First-principles data

| crystal | symmetry | system | method | result |
|---|---|---|---|---|
| Mg6NiPd4Pt | I4/mmm | - | DFT (PBEsol) | density of states within about 0.4 eV of the Fermi level 0.301 states/eV per atom |
| Cs2H9RbZn3 | R-3m | - | vdW-DF2 | density of states within about 0.4 eV of the Fermi level 0.080 states/eV per atom |
| ordered Hf0.5Zr2.5Rh2Cu | I4mm | +3% biaxial strain parallel to (110) | HSE06 hybrid DFT | density of states within about 0.4 eV of the Fermi level 0.634 states/eV per atom; energy relative to the unstrained cell 9.963 meV/atom; mean in-plane stress, positive in tension 2.525 GPa |
| Pt4ScSr2YZn2 | C222 | - | r2SCAN meta-GGA | density of states within about 0.4 eV of the Fermi level 0.513 states/eV per atom; highest zone-centre vibration of the computed cell 238.5 cm⁻¹; energy of mixing from SrScPt2Zn and SrYPt2Zn in the I-4m2 structure 3.053 meV/atom |
| ordered HfMoS0.5Se2.5Te | Pm | - | r2SCAN+SOC | density of states within about 0.4 eV of the Fermi level 0.530 states/eV per atom |
| ordered Sc2Hf0.5Ti0.5Ir3 | C2/m | -0.5% biaxial strain parallel to (100) | r2SCAN+SOC | density of states within about 0.4 eV of the Fermi level 0.457 states/eV per atom |
| La3Y2LuSb3As3 | Cm | - | HSE06 hybrid DFT | density of states within about 0.4 eV of the Fermi level 0.094 states/eV per atom |
| FeLaSi3 | Fmm2 | - | BEEF-vdW | density of states within about 0.4 eV of the Fermi level 0.512 states/eV per atom |
| ordered TaReS3.5Se0.5 | P3m1 | - | r2SCAN meta-GGA | density of states within about 0.4 eV of the Fermi level 0.529 states/eV per atom; spin polarisation near the Fermi level 11.72 %; largest spin moment on one atom 0.643 μB |
| Ti2WC2Si | P3m1 | - | r2SCAN meta-GGA | density of states within about 0.4 eV of the Fermi level 0.375 states/eV per atom |
| Ag3Ca2Sc | P4/mmm | - | HSE12s | density of states within about 0.4 eV of the Fermi level 0.620 states/eV per atom |
| SrTaP2O8 | C2/m | -2% biaxial strain in the (001) plane | DFT-LDA | density of states within about 0.4 eV of the Fermi level 0.414 states/eV per atom |